formula & system & functional & remark & initial-state Ti 2p XPS shift produced by the defect at a single atomic site 1.7 Å from its center [eV] & initial-state Zr 3d XPS shift produced by the defect at a single atomic site 2.3 Å from its center [eV] & initial-state Zr 3d XPS shift produced by the defect at a single atomic site 2.4 Å from its center [eV] & initial-state O 1s XPS shift produced by the defect at a single atomic site 2.4 Å from its center [eV] & defect-induced ΔEB(O 1s) (initial state, one atom 2.5 Å from the defect center, 3rd highest of 3 distinct values there) [eV] & defect-induced chemical shift of the oxygen 1s binding energy (initial state, one atom, 2nd highest value among 3 environments at 2.5 Å from the defect centre) [eV] \\
\hline
O-enriched TiN(001)/monoclinic ZrO2(010)/TiN(001) heterostructure (O excess of 5.5 nm⁻²) & interstitial O (2.5 Å into the monoclinic ZrO2(010) from the electrode's outer plane; nearest its centre are O at 0.0 Å, Ti at 1.7 Å and Zr at 2.3 Å) in a stack & PBEsol on r2SCAN geometries & atoms' shifts narrowly missed their lab check; one small model of the interface; includes a wider rearrangement of the stack; atoms move off their sites & -0.02 & -0.16 & -0.03 & -0.29 & -0.21 & -0.05 \\